compound, space group, functional, remark, result, experimental value
Sr2LaRuO6, R-3, PBE0, not the ground state, elastic constant C44 42.11 GPa; highest zone-centre vibration of the computed cell 748.3 cm⁻¹; largest spin moment on one atom 1.908 μB; Poisson's ratio (Hill average) 0.342; longitudinal speed of sound in a polycrystal 5.767 km/s; transverse speed of sound in a polycrystal 2.828 km/s, -
MgMoIr2, P4/mmm, PET-OMat-S (machine-learned potential), -, elastic constant C44 133.9 GPa; Poisson's ratio (Hill average) 0.261; longitudinal speed of sound in a polycrystal 5.022 km/s; transverse speed of sound in a polycrystal 2.855 km/s; elastic Debye temperature 381.9 K, -
Au₅Cu₄, I4/mmm, MACE-MPA-0 (machine-learned potential), -, elastic constant C44 58.96 GPa; Poisson's ratio (Hill average) 0.402; longitudinal speed of sound in a polycrystal 3.403 km/s; transverse speed of sound in a polycrystal 1.376 km/s; elastic Debye temperature 185.8 K, -
Nb2PtNi, P4/mmm, PET-OMat-S (machine-learned potential), -, elastic constant C44 120.0 GPa; Poisson's ratio (Hill average) 0.308, -
TiMo₂AlC₂, P6₃/mmc, SevenNet-0 (machine-learned potential), -, elastic constant C44 57.93 GPa; Poisson's ratio (Hill average) 0.336; longitudinal speed of sound in a polycrystal 6.427 km/s; transverse speed of sound in a polycrystal 3.192 km/s; elastic Debye temperature 462.4 K, -
HgGa₄Bi₄Se, R3m, GGA-PBEsol, -, elastic constant C44 17.39 GPa; Poisson's ratio (Hill average) 0.310; longitudinal speed of sound in a polycrystal 3.004 km/s; transverse speed of sound in a polycrystal 1.577 km/s; elastic Debye temperature 166.8 K, -
MgAc₂O₄, I4/mmm, MACE-MPA-0 (machine-learned potential), -, elastic constant C44 69.32 GPa; Poisson's ratio (Hill average) 0.254; longitudinal speed of sound in a polycrystal 5.058 km/s; transverse speed of sound in a polycrystal 2.903 km/s; elastic Debye temperature 390.2 K, -
Cs₅AuO₂Se, P4/mmm, SevenNet-l3i5 (machine-learned potential), -, elastic constant C44 3.00 GPa; Poisson's ratio (Hill average) 0.364; longitudinal speed of sound in a polycrystal 2.449 km/s; transverse speed of sound in a polycrystal 1.133 km/s; elastic Debye temperature 111.9 K, -
Cu₂ZrP₂, P3̄m1, PET-OMAD-S (machine-learned potential), -, elastic constant C44 26.66 GPa; Poisson's ratio (Hill average) 0.345; longitudinal speed of sound in a polycrystal 5.547 km/s; transverse speed of sound in a polycrystal 2.701 km/s; elastic Debye temperature 366.2 K, -
BeZn₄Te₅, R3m, PET-OMAD-S (machine-learned potential), -, elastic constant C44 21.33 GPa; Poisson's ratio (Hill average) 0.290; longitudinal speed of sound in a polycrystal 3.848 km/s; transverse speed of sound in a polycrystal 2.092 km/s; elastic Debye temperature 232.1 K, -
Ba₂MgAl₇, P4̄m2, GGA-PBEsol, -, elastic constant C44 46.16 GPa; Poisson's ratio (Hill average) 0.205; longitudinal speed of sound in a polycrystal 5.479 km/s; transverse speed of sound in a polycrystal 3.336 km/s; elastic Debye temperature 382.3 K, -
CaCoRuGe₂, I4̄m2, MACE-MPA-0 (machine-learned potential), -, elastic constant C44 48.08 GPa; Poisson's ratio (Hill average) 0.283; longitudinal speed of sound in a polycrystal 4.903 km/s; transverse speed of sound in a polycrystal 2.699 km/s; elastic Debye temperature 344.3 K, -
tetragonal LaVO₄, I4₁/amd, GGA-PBEsol, -, elastic constant C44 34.36 GPa; highest zone-centre vibration of the computed cell 869.0 cm⁻¹; Poisson's ratio (Hill average) 0.364; longitudinal speed of sound in a polycrystal 5.884 km/s; transverse speed of sound in a polycrystal 2.721 km/s; elastic Debye temperature 370.6 K, -
AgCu₂Al, P6̄m2, EAM (force field), -, elastic constant C44 23.43 GPa; Poisson's ratio (Hill average) 0.378; longitudinal speed of sound in a polycrystal 4.367 km/s; transverse speed of sound in a polycrystal 1.937 km/s; elastic Debye temperature 266.1 K, -
MgYAgCu, F4̄3m, GGA-PBEsol, -, "elastic constant C44 21.68 GPa; Drude plasma energy (mean over directions) 5.466 eV; resistivity times mean free path, ρλ (mean over directions) 9.697 10⁻¹⁶ Ω m²; Poisson's ratio (Hill average) 0.376; longitudinal speed of sound in a polycrystal 4.091 km/s; transverse speed of sound in a polycrystal 1.824 km/s", -
HgZn₃Se₂Te₂, P3m1, PET-MAD-S 1.6 (machine-learned potential), -, elastic constant C44 18.31 GPa; Poisson's ratio (Hill average) 0.309; longitudinal speed of sound in a polycrystal 3.539 km/s; transverse speed of sound in a polycrystal 1.860 km/s; elastic Debye temperature 205.9 K, -
Ni2P, Fm-3m, r²SCAN, -, elastic constant C44 87.83 GPa; Poisson's ratio (Hill average) 0.353; longitudinal speed of sound in a polycrystal 6.378 km/s; transverse speed of sound in a polycrystal 3.043 km/s; elastic Debye temperature 448.5 K, -
Nb2MoRu, Fm-3m, GGA-PBEsol, -, elastic constant C44 86.15 GPa; Poisson's ratio (Hill average) 0.308; longitudinal speed of sound in a polycrystal 6.273 km/s; transverse speed of sound in a polycrystal 3.305 km/s; elastic Debye temperature 438.2 K, -
Pd₅Sn, R32, MACE-MPA-0 (machine-learned potential), -, elastic constant C44 30.35 GPa; Poisson's ratio (Hill average) 0.385; longitudinal speed of sound in a polycrystal 4.211 km/s; transverse speed of sound in a polycrystal 1.824 km/s; elastic Debye temperature 242.4 K, -
HfScCu, I4mm, PET-MAD-S 1.6 (machine-learned potential), -, elastic constant C44 58.06 GPa; Poisson's ratio (Hill average) 0.296; longitudinal speed of sound in a polycrystal 4.026 km/s; transverse speed of sound in a polycrystal 2.168 km/s; elastic Debye temperature 270.6 K, -
hexagonal diamond Si, P63/mmc, r²SCAN, -, elastic constant C44 54.08 GPa; Poisson's ratio (Hill average) 0.215; longitudinal speed of sound in a polycrystal 9.023 km/s; transverse speed of sound in a polycrystal 5.435 km/s; elastic Debye temperature 658.0 K, "Si (Fd-3m): longitudinal speed of sound = 8429 m/s, transverse speed of sound = 5.41 km/s; Si (diamond cubic, Fd-3m): Poisson's ratio = 0.28 (300 K, (100) orientation); Si (phase not stated): Debye temperature = 645 K (low temperature limit)"
Ti₂Co₃Al, R3̄m, PET-OMat-S (machine-learned potential), -, elastic constant C44 65.63 GPa; Poisson's ratio (Hill average) 0.289; longitudinal speed of sound in a polycrystal 6.631 km/s; transverse speed of sound in a polycrystal 3.614 km/s; elastic Debye temperature 512.2 K, -
SrCa₂N₂, P3̄m1, SevenNet-0 (machine-learned potential), -, elastic constant C44 42.37 GPa; Poisson's ratio (Hill average) 0.320; longitudinal speed of sound in a polycrystal 5.682 km/s; transverse speed of sound in a polycrystal 2.923 km/s; elastic Debye temperature 365.5 K, -
Al2Ga3P4Sb, R3m, SevenNet-l3i5 (machine-learned potential), -, elastic constant C44 30.29 GPa; Poisson's ratio (Hill average) 0.286; Vickers hardness (empirical estimate) 5.213 GPa; longitudinal speed of sound in a polycrystal 5.518 km/s; transverse speed of sound in a polycrystal 3.022 km/s; elastic Debye temperature 356.1 K, -